Simulation summary

DFT (r2SCAN) predicts that Y4C2Sb [Cmcm] has a mean Bader basin volume (Y) of 16.6 Å³, a mean Bader basin volume (C) of 22.2 Å³ and a mean Bader basin volume (Sb) of 40.0 Å³.
DFT (r2SCAN) gives La5BaS8 [I-4] a mean Bader basin volume (Ba) of 23.9 Å³, a mean Bader basin volume (La) of 21.1 Å³ and a mean Bader basin volume (S) of 27.3 Å³.
DFT (r2SCAN) predicts that V2Ta4C3As3 [C2/c] has a mean Bader basin volume (Ta) of 12.3 Å³, a mean Bader basin volume (V) of 9.1 Å³, a mean Bader basin volume (C) of 11.8 Å³ and a mean Bader basin volume (As) of 19.6 Å³.
DFT (r2SCAN) gives ordered Hf0.25Zr0.75Mo2 [R3m] a mean Bader basin volume (Hf) of 15.2 Å³, a mean Bader basin volume (Zr) of 14.8 Å³ and a mean Bader basin volume (Mo) of 19.8 Å³.
DFT (r2SCAN) gives Cd2HgCs3F9 [P-3m1] a mean Bader basin volume (Cs) of 32.2 Å³, a mean Bader basin volume (Hg) of 17.5 Å³, a mean Bader basin volume (Cd) of 13.9 Å³ and a mean Bader basin volume (F) of 14.8 Å³.
r2SCAN+rVV10 predicts that C13H17N3O [Cc] has a mean Bader basin volume (C) of 7.9 Å³, a mean Bader basin volume (H) of 6.3 Å³, a mean Bader basin volume (O) of 12.0 Å³ and a mean Bader basin volume (N) of 19.1 Å³.
DFT (r2SCAN) predicts that PdNi3TiHf2As4 [Pm] has a mean Bader basin volume (Hf) of 13.5 Å³, a mean Bader basin volume (Ti) of 10.4 Å³, a mean Bader basin volume (Ni) of 12.7 Å³, a mean Bader basin volume (Pd) of 17.7 Å³ and a mean Bader basin volume (As) of 20.4 Å³.
DFT (r2SCAN) gives MoCo8 [I4/mmm] a mean Bader basin volume (Mo) of 13.5 Å³ and a mean Bader basin volume (Co) of 11.1 Å³.